Within DFT-r2SCAN, B₂NP (Amm2) (remark: doubtful: it includes the strain energy of another functional's geometry) is found to have an energy of formation of -0.27 eV per atom.

Fe5MnO8 (F-43m) was studied in WC (remark: doubtful: it includes the strain energy of another functional's geometry), where its energy of formation equals -1.35 eV per atom.